(100)-oriented orthorhombic ZnMgSe2 surface (Pmn21), 6.1 Å thick film by r2SCAN+D3(BJ) → electron affinity 3.26 eV
Zr3FeN (Cmcm), Ga substituting for Fe, 1 in 6 by hybrid DFT (HSE06) → density of states within about 0.4 eV of the Fermi level 0.441 states/eV per atom
trigonal ScYSb2 (P-3m1) by DFT (r2SCAN) → lattice constant a 4.256 Å, lattice constant c 7.227 Å, density 5.529 g/cm³, mean distance to the nearest neighbour 3.019 Å, shortest distance between two atoms 2.986 Å
trigonal Zn2Au2YMg (P-3m1), Cd_Zn center, 1 out of 12 by OFR2 → density of states within about 0.4 eV of the Fermi level 0.450 states/eV per atom
In2PAs (P-6m2), (11-20) surface, 7.7 Å film by MS-B86bl → work function 5.33 eV
(11-20)-oriented rhombohedral SnInSb surface (R3m), 4.2 Å thick film by DFT (LDA) → work function 4.72 eV
cubic BiPtSb (P213) by GAM (remark: doubtful: it includes the strain energy of another functional's geometry) → energy of formation -0.12 eV per atom
HfPd2In (P4/mmm), (110) surface, 9.5 Å film by BEEF-vdW → density of states within about 0.2 eV of the Fermi level 0.581 states/eV per atom